Calculated properties

crystal & space group & functional & hole mass (harmonic mean over directions) [m_e] \\
\hline
Na$_2$NbS$_4$V & P-6m2, #187 & LDA & 0.855 \\